CdBr2 [P63mc, #186] | at 0 K, r²SCAN+rVV10 | largest clamped Pockels coefficient r 0.32 pm/V | largest clamped n³r 2.3 pm/V | clamped n³r over the permittivity along the field in the best direction 0.41 pm/V
LiBeBO3 [Cc, #9] | at 0 K, r²SCAN | largest clamped Pockels coefficient r 1.57 pm/V | clamped n³r in the best direction 7.1 pm/V | largest clamped n³r over the permittivity along the field 0.68 pm/V
AlTeI [P63mc] | at 0 K, r²SCAN+rVV10 | largest clamped Pockels coefficient r 2.45 pm/V | largest clamped n³r 28.8 pm/V | clamped n³r over the permittivity along the field in the best direction 3.79 pm/V
VSbO4 [Pmn21, #31] | at 0 K, PBEsol | largest clamped Pockels coefficient r 5.77 pm/V | largest clamped n³r 58.5 pm/V | largest clamped n³r over the permittivity along the field 5.53 pm/V
LiCa2BiSe4 [Pm, #6] | at 0 K, r²SCAN+rVV10 | largest clamped Pockels coefficient r 55.59 pm/V | largest clamped n³r 1599.0 pm/V | clamped n³r over the permittivity along the field in the best direction 64.75 pm/V
Na2MgSiSe4 [I-42m, #121] | at 0 K, r²SCAN+rVV10 | largest clamped Pockels coefficient r 2.18 pm/V | largest clamped n³r 23.8 pm/V | clamped n³r over the permittivity along the field in the best direction 2.00 pm/V
Cd3O(OH)4 [P-3m1, #164] | at 0 K, the Pockels tensor | largest clamped Pockels coefficient r 0.00 pm/V | clamped n³r over the permittivity along the field in the best direction 0.00 pm/V | largest clamped n³r 0.00 pm/V
K2ZnTiSe4 [I-4, #82] | at 0 K, r²SCAN+rVV10 | largest clamped Pockels coefficient r 7.38 pm/V | clamped n³r in the best direction 92.0 pm/V | largest clamped n³r over the permittivity along the field 8.59 pm/V